Simulation summary

We ran r²SCAN on NaDyF4 (space group #143) and found that its modulus of rigidity is 47 GPa and its E is 120 GPa.